Simulation summary

| Crystal | System | Functional | Remark | Average length of the stretching bonds [Å] |
|---|---|---|---|---|
| α-cristobalite SiO2(101) with 4.9 single silanols per nm² | band of the antisymmetric C-H stretch of CH2 bonded to C and N (one mode per cell) at the reacting site after the step O-H* + Hf(NEt2)4 → O-Hf(NEt2)3* + HNEt2, 1.6 nm² cell | PBEsol | the product may have lower forms | 1.106 |